First-principles data

| Formula | Space group | Case | Method | Remark | Surface energy per unit area [J/m2] |
|---|---|---|---|---|---|
| SmPtGe | Pnma | (201) surface | DFT (r2SCAN) | - | 1.3 |
| (10-11)-oriented Au1 Ba1 Bi1 surface | P-6m2, no. 187 | - | r²SCAN+rVV10 | - | 0.7 |
| (110)-oriented In1 Pa3 surface | I4/mmm, no. 139 | - | r²SCAN+rVV10 | - | 1.9 |
| (001)-oriented Ir12 Lu11 Sr1 surface | P4/mmm, no. 123 | - | DFT (r2SCAN) | - | 1.4 |
| (0001)-oriented Ga4 Li1 Y1 surface | P-6m2, no. 187 | - | DFT (PBE) | - | 0.8 |
| CeC | Fm-3m | (100) surface | r²SCAN+rVV10 | - | 0.9 |
| (001)-oriented Cs2 O6 Zn5 surface | P-4m2, no. 115 | another cut | r²SCAN+rVV10 | may be polar | 0.6 |
| (0001)-oriented As1 Ni1 Si3 surface | P-3m1, no. 164 | no spin | DFT (r2SCAN) | - | 0.0 |
| (311)-oriented Ca1 La1 Ni4 surface | F-43m, no. 216 | no spin | DFT (r2SCAN) | - | 1.2 |
| (11-20)-oriented WC-type zirconium monosulfide surface | - | - | DFT (r2SCAN) | - | 1.9 |
| (0001)-oriented hexagonal ditungsten trinitride surface | - | - | DFT (r2SCAN) | - | 0.1 |
| (311)-oriented Rh2 Sr1 surface | Fd-3m, no. 227 | - | DFT (PBE) | - | 1.2 |
| (11-1)-oriented Cs3 I1 Te1 surface | P2_1/m, no. 11 | - | r²SCAN+rVV10 | - | 0.2 |
| (210)-oriented Be1 Ir1 surface | Pm-3m, no. 221 | - | DFT (r2SCAN) | - | 2.8 |
| (110)-oriented As1 Ba2 Pd2 surface | Immm, no. 71 | - | DFT (r2SCAN) | - | 0.4 |
| scrutinyite (lead(IV) oxide) | - | (110) slab, another cut | r²SCAN+rVV10 | - | 1.2 |
| OsSb2 (osmium diantimonide) | Pnnm, no. 58 | (001) slab | r²SCAN+rVV10 | - | 1.7 |
| (101)-oriented As1 La1 Ni1 O1 surface | P4/nmm, no. 129 | no spin | DFT (PBE) | - | 0.7 |
| (311)-oriented Bi1 Li1 Pd2 surface | Fm-3m, no. 225 | - | DFT (r2SCAN) | perhaps lowered by a distortion | 0.8 |
| (02-21)-oriented F3 Li1 Mg1 surface | R3c, no. 161 | - | DFT (r2SCAN) | - | 0.9 |
| (012)-oriented Ba2 Li1 Lu1 Si2 surface | Pmc2_1, no. 26 | - | r²SCAN+rVV10 | may be polar | 0.8 |
| (101)-oriented Sb1 Si2 Ta5 surface | I4/mcm, no. 140 | - | r²SCAN+rVV10 | - | 2.6 |
| (001)-oriented P2 Re2 Sr1 surface | I4/mmm, no. 139 | - | DFT (r2SCAN) | - | 0.8 |
| (111)-oriented Al1 Hf2 Re1 surface | Fm-3m, no. 225 | - | r²SCAN+rVV10 | - | 2.4 |
| (001)-oriented Pd6 Sb1 Sr2 surface | C2/m, no. 12 | another cut | DFT (r2SCAN) | - | 1.0 |
| (21-30)-oriented Cu1 Sb3 Zr5 surface | P6_3/mcm, no. 193 | - | DFT (r2SCAN) | - | 1.4 |
| (11-20)-oriented AlB2-type yttrium disilicide surface | - | - | DFT (PBE) | - | 0.6 |
| (001)-oriented Ac1 Pt2 Sn1 surface | Pmma, no. 51 | - | r²SCAN+rVV10 | - | 0.7 |
| (001)-oriented F5 H4 K1 surface | I4_1/a, no. 88 | - | r²SCAN+rVV10 | - | 0.2 |
| Au3InBi | Pm | (001) surface, another cut | r²SCAN+rVV10 | - | 0.5 |
| AgScTiS4 | Imma | (110) surface, another cut | r²SCAN+rVV10 | - | 0.7 |
| CaZrNi4 | F-43m | (100) surface, no spin | DFT (r2SCAN) | - | 1.4 |